Computed values

Sc3Rh3FeCo2Cd3 (Imm2) by optB86b-vdW (remark: doubtful: it includes the strain energy of another functional's geometry) -> formation energy referenced to the F-43m phases of ScRhFeCd and ScRhCoCd -7.617 meV per atom